{"compound": "Al₃PAs₂(100) slab", "space_group": "No. 5", "system": "5.9 Å film", "method": "HISS", "computed band gap [eV]": 1.12}
{"compound": "La₆CuSe₅", "space_group": "No. 12", "system": "neutral selenium-site vacancy (site 1 of 3), 36-atom cell", "method": "PBEsol", "density of states within about 0.4 eV of the Fermi level [states/eV per atom]": 0.703}
{"compound": "Pd4Ag3", "system": "(101) film, about 8 Å thick ({771} on the underlying cubic axes), with Au for the outermost Ag", "method": "PBEsol", "density of states within about 0.2 eV of the Fermi level [states/eV per atom]": 0.986}
{"compound": "Fe₃Ir", "space_group": "No. 59", "method": "optB88-vdW", "remark": "doubtful: it includes the strain energy of another functional's geometry", "energy of formation [eV per atom]": 0.00}
{"compound": "ScPo(112̄0) slab", "space_group": "No. 194", "system": "8.0 Å film", "method": "sX-LDA", "remark": "doubtful: this k-mesh is coarse for a metal", "electron affinity [eV]": 3.69}
{"compound": "MgCd₂S₃", "space_group": "No. 156", "method": "AM05", "computed widest gap near the Fermi level [eV]": 1.502, "computed gap between filled and empty levels [eV]": 1.502}
{"compound": "InAl₂Sb₃(010) slab", "space_group": "No. 9", "system": "13.3 Å film", "method": "HSE06", "mean distance to the nearest neighbour [Å]": 2.686, "distance between the film's outermost nuclei [Å]": 11.61, "shortest distance between two atoms [Å]": 2.635}
{"compound": "YCuBi₂", "space_group": "No. 129", "method": "r2SCAN+SOC", "remark": "doubtful", "density of states within about 0.2 eV of the Fermi level [states/eV per atom]": 0.290}